DFT results

When the complex formed by Sr substituting for Zr and C substituting for O (Sr_Zr–C_O) in m-zirconium dioxide (charge -1, spin 1/2, on the O site with 3 Zr at a mean 2.09 Å, about C1 symmetry, nucleus: Zr with 6 O at 2.04 to 2.32 Å and 1 C at 2.27 Å, 2.27 Å from the atom with the most spin) is calculated with PBEsol on HSE06 geometries (remark: the isotropic part is numerically unsure by about 3 MHz; the isotropic part lacks core polarization), the isotropic hyperfine parameter a for zirconium-91 is 10.4 MHz.